Task: estimate the r2SCAN with HSE06 band edges result for MoIr3 on 4H-SiC(000-1) (remark: this method failed its lab check).
Answer: electron barrier 0.96 eV and hole barrier 2.18 eV

Task: estimate the r2SCAN+rVV10 with HSE06 band edges result for In(001)/SnO monolayer (remark: this method failed a lab check: a barrier's change between two contacts, against spectra).
Answer: electron barrier 1.639 eV and hole barrier 2.349 eV